Within r²SCAN, a (001) slab of orthorhombic Ti2ZnGa3 [Cmmm] (top layer a half layer of ZnGa2, then Ti2Ga) is found to have a displacement of surface zinc atoms away from the middle of the slab of 0.06 Å and a displacement of surface gallium atoms away from the middle of the slab of -0.16 Å. Within r²SCAN, the (001) surface of SrIn2O4 [Pnma] (ending in O over O and Sr) is found to have a displacement of surface oxygen atoms away from the middle of the slab of -0.15 Å.